{"formula": "C₈H₈Br₂", "sg": "P2₁/c", "xc": "r²SCAN+rVV10", "highest phonon frequency ω_max [1/cm]": 3174, "phonon band centre [1/cm]": 1104, "Debye temperature from the mean phonon frequency [K]": 2118, "largest gap in the vibrational density of states (VDOS) [1/cm]": 1398, "zero-point vibrational energy [meV atom⁻¹]": 205.3, "specific heat at constant volume at 298 K [J/(g K)]": 0.685}